First-principles data

- Ti3GeN2 (P6_3/mmc), (10-11) face: DFT (PBEsol) E_surf 1.86 J/m2
- FeCo7 (Fm-3m): r2SCAN+rVV10 heat of formation -0.01 eV per atom
- calcite-type InBO3, (10-14) face: r2SCAN+rVV10 electron affinity at the semilocal level 4.04 eV, ionisation energy I at the semilocal level 7.66 eV
- Y4CN (Imma): DFT (r2SCAN) B0 79 GPa
- Cu8Cd3Sn4MoTe8Se8 (Imm2): r2SCANh heat of formation -0.32 eV per atom
- Ag2ZnGeTe2Se2 (P1): hybrid DFT (HSE06) calculated band-gap energy 1.08 eV
- Al2SnS4 (Cccm), (0 1 0) face: DFT (r2SCAN) (remark: on (010), next to S and Sn) energy barrier for dissociating gaseous H2 on the surface (r²SCAN) 0.911 eV, r2SCAN dissociative adsorption energy of H2 (adjacent fragments) 0.88 eV, ETS for H2 dissociation in r2SCAN 0.91 eV
- ZrTa3C4 (R-3m): DFT (r2SCAN) net magnetization 0.00 μB per atom
- Cd3ReO6 (P2_1/c): DFT (r2SCAN) B0 141 GPa
- Ba2TaO4 (I4/mmm): DFT (r2SCAN) elongation of the Wulff shape 1, equilibrium morphology flatness 1.78, Wulff area fraction of the main facet family 43 %, average surface energy of the equilibrium crystal shape 0.61 J/m2, energy of formation of a 5 nm nanocrystal -2.965 eV per atom, particle sphericity from the Wulff construction 0.87
- AcAs (Fm-3m): hybrid DFT (HSE06) calculated smallest direct band-gap energy Eg,dir 0.72 eV, calculated band-gap energy (incl. SOC) 0.27 eV, ρ 7.55 g/cm3
- La2Pt7In12 (P-6): r2SCAN+rVV10 B0 112 GPa